DFT results

rhombohedral Co$_{2}$NiIn$_{2}$ (#160) by AM05 → density of states within about 0.2 eV of the Fermi energy 1.346 states/eV per atom, spin polarisation near the Fermi level -68.49 %, largest on-site spin moment 1.518 Bohr magnetons
tetragonal CoMn$_{3}$ (#129) by HSE06 (remark: doubtful: the cell isn't fully relaxed) → density of states within about 0.2 eV of the Fermi energy 0.337 states/eV per atom, spin polarisation near the Fermi level -20.45 %, largest on-site spin moment 4.434 Bohr magnetons
tetragonal WPd$_{6}$Ga (#123) by LDA (VWN) → density of states within about 0.2 eV of the Fermi energy 0.717 states/eV per atom
tetragonal MoCrIr$_{6}$ (#123), -4.5% uniaxial deformation along [100], cell otherwise fixed by MS-PBEl → density of states within about 0.2 eV of the Fermi energy 0.550 states/eV per atom, spin polarisation near the Fermi level 37.03 %, largest on-site spin moment 2.158 Bohr magnetons
orthorhombic ZnPt$_{4}$Ni$_{2}$Pd$_{2}$ (#44) by PBEsol → density of states within about 0.2 eV of the Fermi energy 1.226 states/eV per atom, spin polarisation near the Fermi level -15.57 %, largest on-site spin moment 0.398 Bohr magnetons
triclinic Li$_{7}$In (#2) by HISS → density of states within about 0.2 eV of the Fermi energy 0.281 states/eV per atom, isotropic shear modulus μ (Hill approximation) 9.06 GPa, Young's modulus (Voigt–Reuss–Hill average) 23.35 GPa, polycrystalline Poisson's ratio ν (Hill average) 0.288, isotropic aggregate V$_{P}$ 4.186 km s⁻¹, transverse elastic wave velocity in the polycrystal 2.283 km s⁻¹
WCoCu4 (F-43m) by PBEsol → density of states within about 0.2 eV of the Fermi energy 0.546 states/eV per atom, spin polarisation near the Fermi level -2.32 %, largest on-site spin moment 0.909 Bohr magnetons
hexagonal PuIn$_{2}$ (#191) by r2SCAN (remark: not the ground state; doubtful: it relaxed to a cell whose proportions differ from the given one's by over 8%) → density of states within about 0.2 eV of the Fermi energy 1.208 states/eV per atom, mean Fermi velocity ⟨v$_{F}$⟩ 2.377 10⁵ m/s, spin polarisation near the Fermi level 57.92 %, largest on-site spin moment 5.613 Bohr magnetons
cubic TaPtCoZn (#216) by MN12-SX (remark: not the ground state) → density of states within about 0.2 eV of the Fermi energy 0.056 states/eV per atom, spin polarisation near the Fermi level 97.56 %, largest on-site spin moment 1.900 Bohr magnetons
cubic ordered Cd$_{0.5}$Zn$_{0.5}$ (#221) by r2SCAN → density of states within about 0.2 eV of the Fermi energy 0.361 states/eV per atom
Mg2LaAs2 (P-3m1), +4.5% biaxial strain in the (0001) plane by r2SCAN → density of states within about 0.2 eV of the Fermi energy 0.438 states/eV per atom, half-trace of the in-plane stress tensor (compression negative) 4.587 GPa
hexagonal ordered Hf$_{2}$Sc$_{0.5}$Ga$_{0.5}$N (#187), ε_[1$\bar{1}$00] = +2%, uniaxial by LDA → density of states within about 0.2 eV of the Fermi energy 0.567 states/eV per atom